Computed values

amorphous SiO2 with 4.1 OH per nm², band of the Si-O stretch of OH bonded to Si (mixed with the motion of the slab's own bonds; 4 modes per cell) at the reacting site before the step O-H* + Hf(NEtMe)4 → O-Hf(NEtMe)3* + HNEtMe, 1.5 nm² cell by GGA-PBEsol (remark: not checked against measurements; one small patch, and a learned potential made the glass; rough, from few k-points) → infrared intensity (per cell, summed over both in-plane directions) 580 km/mol
hydroxylated monoclinic HfO2(-111) with terminal and bridging OH densities of 2.3 and 2.3 nm⁻² respectively, band of the Mo-C stretch of C bonded to Mo and O (one mode per cell) at the reacting site after the step Mo(CO)6 → Mo(CO)5* + CO, 1.3 nm² surface cell by GGA-PBEsol (remark: not checked against measurements; the product may have lower forms) → infrared intensity (per cell, field normal to the surface) 2.1 km/mol
Si(100)-(2×1) with 0.5 ML NH2 and 0.5 ML H (one of each on every dimer, NH2 all on one side of the row), band of the scissor of NH2 bonded to Si (2 modes per cell) at the reacting site after the step N-H* + HfCl4 → N-HfCl3* + HCl, 1.2 nm² surface cell by r²SCAN+rVV10 (remark: not checked against measurements; this method's intensities are noisy on Si and Ge, and weak ones by twofold or more; the product may have lower forms) → infrared intensity (per cell, field normal to the surface) 23 km/mol
clean Si0.25Ge0.75(001)-2×1, band of the Si-Si stretch of SiH3 bonded to Si (mixed with the motion of the slab's own bonds; one mode per cell) at the reacting site after the step SiH4(g) → SiH3* + H* (at the two atoms of one dimer (bare Si and bare Si)), 2.5 nm² surface cell by rev-vdW-DF2 (remark: not checked against measurements; the product may have lower forms) → infrared intensity (per cell, field normal to the surface) 0.3 km/mol
NH2/H-terminated AlN(10-10) (one NH2 on each surface Al, one H on each surface N), band of the Al-N stretch of NH2 bonded to Al (mixed with the rock of NH2 bonded to Al; motion of the slab's own bonds; the higher in wavenumber of 2 such; one mode per cell) at the reacting site before the step N-H* + Hf(NMe2)4 → N-Hf(NMe2)3* + HNMe2, 0.9 nm² surface cell by rev-vdW-DF2 (remark: not checked against measurements) → infrared intensity (per cell, field normal to the surface) 2.4 km/mol
β-Si3N4(0001) with 6.0 Si-H and 6.0 NH per nm², band of the bend of SiH bonded to three N (the lower in wavenumber of 2 such; 15 modes per cell), 1.5 nm² surface cell by GGA-PBEsol (remark: not checked against measurements) → infrared intensity (per cell, field normal to the surface) 57 km/mol
hydroxylated α-Al2O3(0001), with 15.3 bridging OH per nm², band of the O-H stretch of weakly hydrogen-bonded OH bonded to two Al (one mode per cell) at the reacting site after the step O-H* + HfI4 → O-HfI3* + HI, 1.4 nm² cell by GGA-PBEsol (remark: not checked against measurements; the product may have lower forms; rough, from few k-points) → infrared intensity (per cell, summed over both in-plane directions) 180 km/mol
otherwise H-covered Ge(001)-2×1, with its top layer of Si, band of the Si-Cl stretch of Cl bonded to Si (one mode per cell) at the reacting site before the step Cl* + H* → HCl(g) (with both atoms from the first of two neighbouring top atoms that aren't dimerised (SiH-Cl and SiH-H); each site atom also has an outer H), 2.6 nm² cell by GGA-PBEsol (remark: not checked against measurements; rough, from few k-points) → infrared intensity (per cell, summed over both in-plane directions) 6.4 km/mol
otherwise H-covered 3C-SiC(001)-2×1, band of the bend of SiH bonded to two C and Si (the higher in wavenumber of 2 such; one mode per cell) at the reacting site before the step C2H2(g) → C2H2* (at the two atoms of one dimer (bare Si and bare Si)), 1.5 nm² cell by GGA-PBEsol (remark: not checked against measurements; less sure, as it couples to atoms that were held) → infrared intensity (per cell, field normal to the surface) 0.0 km/mol
hydroxylated MgO(111), with 13.1 bridging OH per nm², band of the O-H stretch of weakly hydrogen-bonded OH bonded to three Mg (3 modes per cell) at the reacting site after the step O-H* + HfCl4 → O-HfCl3* + HCl, 0.9 nm² surface cell by r²SCAN+rVV10 (remark: not checked against measurements; the product may have lower forms) → infrared intensity (per cell, field normal to the surface) 260 km/mol
H-covered In0.5Ga0.5P(001)-2×2, band of the wag of PH2 bonded to P (one mode per cell) at the reacting site after the step PH3(g) + H* → PH2* + H2(g) (at a surface P atom; with one H on each dimer), 1.3 nm² surface cell by GGA-PBEsol (remark: not checked against measurements; the product may have lower forms; rough, from few k-points) → infrared intensity (per cell, summed over both in-plane directions) 1.8 km/mol
Si0.5Ge0.5(100), with OH on each dimer's Si and H on its Ge, on alternate sides of the row, band of the bend of OH bonded to Si (mixed with the motion of the slab's own bonds; Si-O stretch of OH bonded to Si; 3 modes per cell), 1.2 nm² surface cell by r²SCAN+rVV10 (remark: not checked against measurements; this method's intensities are noisy on Si and Ge, and weak ones by twofold or more; one random arrangement of the alloy) → infrared intensity (per cell, field normal to the surface) 12 km/mol
adsorbate-free Ru(0001), band of the scissor of CH2 bonded to C and S (one mode per cell) at the reacting site after the step EtSH → SEt* + H* (EtSH dissociates at a bond to H), 1.0 nm² surface cell by rev-vdW-DF2 (remark: not checked against measurements; the product may have lower forms) → infrared intensity (per cell, field normal to the surface) 0.7 km/mol
diamond (111) face with all top-layer carbon atoms singly terminated by hydrogen, band of the Mo-Cl stretch of Cl bonded to Mo (mixed with the skeletal bend at Mo bonded to C, Cl and two O; one mode per cell) at the reacting site after the step C-H* + MoO2Cl2 → C-MoO2Cl* + HCl, 0.9 nm² surface cell by GGA-PBEsol (remark: not checked against measurements; the product may have lower forms; rough, from few k-points) → infrared intensity (per cell, summed over both in-plane directions) 72 km/mol